Calculated properties

Q: What does r2SCAN meta-GGA give for Ta solute atom at the Σ9 (114) symmetric tilt grain boundary about the [1-10] axis in body-centred cubic Mo (substituting for Mo 2.6 Å from the boundary plane, one solute atom per 0.84 nm²) (remark: this method missed its lab check)?
A: The segregation energy relative to a substitutional site in bulk Mo (negative = favorable segregation) is 0.04 eV.